1. monoclinic YCuO2 (yttrium copper oxide) in P2/c: r2SCAN+U total magnetic moment per atom 0.0 μ_B/atom
2. AcMgCdAl2 in I-4m2, spin-orbit: if heavy: the bands' velocities (r2SCAN, with PBEsol's spin-orbit correction) intraband plasma energy at the r2SCAN level 3.92 eV
3. KAl2GeAs in P2/m: r2SCAN+rVV10 lattice thermal conductivity κa at room temperature from r2SCAN BTE calculations 7.30 W/(m K), lattice thermal conductivity along the b axis at room temperature (BTE, r2SCAN) 8.20 W/(m K), lattice thermal conductivity along [001] at room temperature obtained by solving the BTE with r2SCAN force constants 2.82 W/(m K), r2SCAN BTE mean free path Λ50 at 50% thermal conductivity accumulation at room temperature 25.7 nm, lattice contribution to the thermal conductivity at room temperature (directional average, single isotope per element, r2SCAN + BTE) 6.23 W/(m K), relative weight of four-phonon processes in the scattering of heat-conducting phonons at room temperature (r2SCAN Boltzmann transport) 11.2 %
4. orthorhombic KInSb4 (potassium indium antimonide) in Fdd2, temperature: 300, bands: hse06, carriers: electrons, doping: 19: phonons at Γ and the response to a field (r2SCAN) static dielectric constant used in AMSET 22.0, effective polar phonon frequency in energy units 7 meV
5. trigonal RbErMgCl6 (rubidium erbium magnesium chloride) in P312: r2SCAN+rVV10 volume per atom 30 Å^3/atom
6. Sb2S5 in P21212: DD-RSH-CAM with spin-orbit coupling calculated minimum direct energy gap less the fundamental gap with the dielectric-dependent range-separated hybrid DD-RSH-CAM 0.29 eV
7. hexagonal CsNb6S8 (cesium niobium sulfide) in P-6: linear response in r2SCAN electron-phonon mass enhancement parameter λ at the r2SCAN level 0.48
8. tetragonal Ag2ZnI4 (silver zinc iodide) in I-4: r2SCAN E_f -0.5 eV/atom
9. orthorhombic Ta-Ru compound Ta3Ru2 in Cmmm: r2SCAN volume per atom 16 Å^3/atom
10. Sc4O3 in Pm-3m: r2SCAN mass per unit volume 4.25 g/cm^3, decomposition energy (negative if stable) 98 meV/atom, atomisation energy per atom 6.18 eV/atom, D(EF) 0.60 per eV per atom
11. LiBe2GaTe4 in I-42m, temperature: 300: r2SCAN κL along the highest-κ direction at room temperature (r2SCAN, BTE) 14.38 W/(m K), lattice contribution to the thermal conductivity at room temperature (directional average, single isotope per element, r2SCAN + BTE) 14.95 W/(m K), relative weight of four-phonon processes in the scattering of heat-conducting phonons at room temperature (r2SCAN Boltzmann transport) 9.7 %, r2SCAN BTE mean free path Λ50 at 50% thermal conductivity accumulation at room temperature 136.7 nm, lattice thermal conductivity κa at room temperature from r2SCAN BTE calculations 13.42 W/(m K), lattice thermal conductivity along the b axis at room temperature (BTE, r2SCAN) 13.42 W/(m K)
12. AlS in R-3m: HSE06+D3 total magnetic moment per atom 0.0 μ_B/atom
13. monoclinic TlIn2P3S12 in C2: r2SCAN+rVV10 mass per unit volume 3.47 g/cm^3, decomposition energy (negative if stable) 28 meV/atom, atomisation energy per atom 3.48 eV/atom
14. tetragonal Y5ZnSe4 (yttrium zinc selenide) in I4/m: r2SCAN incompressibility 73 GPa
15. monoclinic Be2GeO4 in P2_1/c: r2SCAN lattice thermal conductivity κa at room temperature from r2SCAN BTE calculations 27.85 W/(m K), lattice thermal conductivity along the b axis at room temperature (BTE, r2SCAN) 36.88 W/(m K), lattice thermal conductivity along [001] at room temperature obtained by solving the BTE with r2SCAN force constants 21.16 W/(m K), r2SCAN BTE mean free path Λ50 at 50% thermal conductivity accumulation at room temperature 161.2 nm, lattice contribution to the thermal conductivity at room temperature (directional average, single isotope per element, r2SCAN + BTE) 29.37 W/(m K), relative weight of four-phonon processes in the scattering of heat-conducting phonons at room temperature (r2SCAN Boltzmann transport) 2.6 %
16. tetragonal Y-Zn-Bi compound Y5Zn2Bi in I4/mcm: r2SCAN Fermi velocity 2.24 10⁵ m/s
17. KNa2As in Fm-3m: DD-RSH-CAM with spin-orbit coupling calculated E_gap 1.6 eV
18. tetragonal Ag4CuI5 (silver copper iodide) in I-4: DD-r2SCANH with spin-orbit coupling DD-r2SCANH minimum direct gap minus fundamental gap 0.00 eV
19. rhombohedral LaBiOSe2 in R-3m: r2SCAN+rVV10 volume per atom 25 Å^3/atom
20. orthorhombic Zn3Ru8Te19 (zinc ruthenium telluride) in Pmn2_1: r2SCAN+rVV10 mass per unit volume 8.03 g/cm^3, decomposition energy (negative if stable) 38 meV/atom, atomisation energy per atom 3.94 eV/atom
21. tetragonal SiSe2 in I-42d: HSE06 calculated E_gap 3.4 eV [measured: SiSe2 (phase not stated): band gap 2.4 eV]
22. orthorhombic VO (vanadium oxide) in Cmcm, temperature: 300: r2SCAN+U (remark: without scattering by spins) r2SCAN+U Boltzmann-transport lattice thermal conductivity κl along the highest-κ direction at room temperature 40.77 W/(m K), directionally averaged isotopically pure lattice thermal conductivity κ_lat at room temperature from the Boltzmann transport equation with r²SCAN+U 35.33 W/(m K), BTE-calculated LTC along the a axis at room temperature using r2SCAN+U 40.77 W/(m K), lattice thermal conductivity along the b axis at room temperature (BTE, r2SCAN+U) 33.56 W/(m K), κL along c at room temperature (r2SCAN+U, phonon BTE) 31.58 W/(m K)
23. orthorhombic NiCr2O7 (nickel chromium oxide) in Pnma: r2SCAN+U (remark: the magnetic order is undecided) maximum local magnetic moment 1.68 μ_B, magnetization 0.14 T, ferromagnetic stabilization energy relative to the lowest competing magnetic order 0.0 meV per magnetic atom
24. monoclinic NaCuAl2Te4 (sodium copper aluminum telluride) in C2: r2SCAN+rVV10 maximum acousto-optic figure of merit M2 for longitudinal waves 15.93 10⁻¹⁵ s³/kg, max. Brillouin FOM (n⁷p²/ρv) 483.1 10⁻⁹ m² s/kg, dn_avg/dP 6.74 10⁻³ per GPa, maximum stress-optic constant C 64.9 per TPa